gaseous As(SH)3⁻, doublet, anion of: tris(sulfanyl)arsine; ωB97X-D3(BJ); shortest As–S bond length (central atom to ligand): 2.227 Å; longest As–S distance from the central atom to a ligand: 2.563 Å; minimum S-As-S angle: 84 deg; θ_max(S–As–S): 168 deg